First-principles data

compound  symmetry  system  theory  result
rhombohedral Cr3S4  No. 148  at 2 GPa  rSCAN  computed electronic band gap 0.0 eV
tetragonal KAlSiO4  No. 82  -1% biaxial strain in the (001) plane  r²SCAN0  computed electronic band gap 7.5 eV
rhombohedral LaY3Hf4O14  No. 166  -  TPSSh  computed electronic band gap 4.6 eV
hexagonal BaTaAs2  No. 194  -  HSE06 hybrid DFT  computed electronic band gap 0.0 eV
monoclinic Fe5CoNi  No. 8  -4.5% biaxial strain in the (100) plane  WC  net magnetization 2.2 μ_B/atom
Ti2MnIr2PdIn2  P-4m2  -  PET-OMat-S (machine-learned potential)  GH 55.51 GPa; isotropic Young's modulus in the Voigt–Reuss–Hill (VRH) scheme 150.2 GPa; C11 257.0 GPa; C12 96.74 GPa; C13 155.5 GPa; C33 199.2 GPa
Cs2PdCdBr6  I4/mmm  -  DFT (PBEsol)  electron band mass 0.34 m0
tetragonal InVO4 (indium vanadate)  No. 88  +4.5% shear strain between [100] and [001]  GLLB-SC  electron band mass 1.26 m0